Within r²SCAN, the Ti(Hf)–V(Hf) center in HfO2 (hafnium oxide) in Pca21, No. 29 (remark: the host may rearrange around Ti_Hf–v_Hf(0); Ti_Hf–v_Hf can rearrange into a lower defect; v_Hf(0) can rearrange into a lower defect; the host may rearrange around v_Hf(0); v_Hf can rearrange into a lower defect) is found to have a binding energy (positive if they attract) (Ti_Hf(0) + v_Hf(0) → Ti_Hf–v_Hf(0)) of 0.49 eV.

Within r²SCAN, the (10-10) surface of YMgAl in P-62m (ending in Al over Y and, on the other side, ending in Mg over YMgAl) is found to have a mean surface energy of 1.30 J/m² and a mean tensile surface stress averaged over directions of 0.6 N/m.

The Cl(Se) defect in Ba2TeSe2 in I4/mmm, No. 139 was studied in DD-RSH-CAM (remark: further charges may be stable), where its transition level above valence band (+1/-1) equals 1.42 eV and its transition level below conduction band (+1/-1) equals 0.84 eV.

A disordered solid solution of Pb0.486Sr0.514Te in Fm-3m, No. 225 was studied in r2SCAN+rVV10, where its mixing energy equals 15.4 meV/atom, its interaction parameter equals 0.124 eV per shared site, its density equals 6.34 g/cm³ and its volume above Vegard's law equals 0.5 %.

beta-platinum dioxide(110) surface in Pnnm, No. 58 (terminated by O over O and 2 Pt) was studied in r²SCAN, where its outer atoms move out from slab middle (O) equals 0.06 Å.

The Se(N) defect in Li8N2Se in I41md, No. 109 was studied in r2SCAN with HSE06 band edges, where its transition level above valence band (+1/0) equals 2.99 eV and its transition level below conduction band (+1/0) equals 0.01 eV.

Measurements on SiO2 (quartz, P3121) find a mean surface energy of 0.78 J/m² (powder). Within r²SCAN, alpha-quartz silica(01-11) surface in P3221, No. 154 (terminated by O over Si) is found to have a surface energy of 1.1 J/m2.

The (001) surface of Sr3Sn2O7 in I4/mmm (ending in O over Sr, from the bulk band edges) was studied in r²SCAN, where its electron affinity equals 1.8 eV.

The V(O) defect in Bi2Al4O9 in Pbam, No. 55 (on the 4g position, fractional coordinates 0.14, 0.07, 0) was studied in r2SCAN with HSE06 band edges (remark: further charges may be stable), where its unpaired electrons (charge +2) equals 0.00, its unpaired electrons (charge +1) equals 1 and its unpaired electrons (charge 0) equals 0.00.

A random alloy of Bi0.25Eu0.75VO4 in I41/amd was studied in r²SCAN, where its volume equals 14 Å³/atom.

Within r²SCAN, Mn in dilute solid solution in Mg2Pt in I4/mcm, No. 140 (remark: it replaces Mg) is found to have a heat of solution at saturation of 0.35 eV, a change of volume of -3.7 Å³ per solute atom and a solute moment of 4.2 μB.

NiPt3(102) surface in P4/mmm, No. 123 (terminated by Pt over NiPt) was studied in r²SCAN, where its outer atoms move out from slab middle (Pt) equals -0.06 Å.

Within r²SCAN, Ba2Ca(BO3)2(001) surface in C2/m, No. 12 (terminated by Ba over 2 O) is found to have a surface energy of 0.4 J/m2.

A disordered solid solution of CaV0.75Ti0.25O3 in Pnma, No. 62 was studied in HSE, where its computed band gap equals 1.7 eV.

Within DD-RSH-CAM, interstitial Mo in Pb2ZrTiO6 in R3m (remark: further charges may be stable) is found to have a transition level above valence band (+1/-1) of 3.77 eV and a transition level below conduction band (+1/-1) of 0.59 eV.

Within HSE, the (01-12) surface of In2S3 in R-3c (ending in S over In, from the bulk band edges) is found to have an electron affinity of 5.3 eV.

Within r2SCAN+rVV10 with HSE06 band edges, the H(i) defect in MgCdZn2Te4 in I-42m, No. 121 is found to have a transition level above valence band (+1/-1) of 1.04 eV and a transition level below conduction band (+1/-1) of 1.20 eV.

orthorhombic lanthanum indate(100) surface (terminated by 2 O over LaO, from the bulk band edges) was studied in HSE, where its electron affinity equals 2.4 eV.

The Zn(Cd) defect in Cd3ZnTe4 in I-42m, No. 121 (Wyckoff position 4d (0, 0.5, 0.25), growth conditions most favorable for the defect) was studied in r2SCAN+rVV10 with HSE06 band edges, where its formation energy with Fermi level in mid gap equals 0.04 eV.

Within r2SCAN+rVV10 with HSE06 band edges, the Mg(Bi) defect in Bi2S6O21 in P-1, No. 2 (site multiplicity 2, Wyckoff letter i, coordinates 0.34, 0.41, 0.72) (remark: further charges may be stable) is found to have a zero phonon line (electron capture at charge 0) of 4.03 eV, a relaxation energy (electron capture at charge 0) of 1.54 eV, a mean phonon energy (electron capture at charge 0) of 78 meV, a classical barrier to nonradiative capture (electron capture at charge 0) of 1.01 eV, an emission peak if radiative (electron capture at charge 0) of 2.49 eV and an emission width at 300 K (electron capture at charge 0) of 0.86 eV.

FeGaF6(10-14) surface in R-3, No. 148 (terminated by 2 F over FeGaF2, from the bulk band edges) was studied in HSE, where its electron affinity equals 7.2 eV.

Within r²SCAN, Si/Ti site exchange in SrTiSi2O7 in Cmcm, No. 63 (charge: 0) is found to have an energy to exchange two nearby atoms of 2.58 eV.

Within r2SCAN with HSE06 band edges, the V(O) defect in CsNa8B21O36 in I-4, No. 82 (on the 8g position, fractional coordinates 0.1, 0.79, 0.96) (remark: further charges may be stable) is found to have a transition level above valence band (+2/0) of 3.84 eV and a transition level below conduction band (+2/0) of 2.71 eV.

C22H18CoN2O10 in P-1, No. 2 was studied in r2SCAN+rVV10, where its magnetic moment equals 0.1 μB/atom.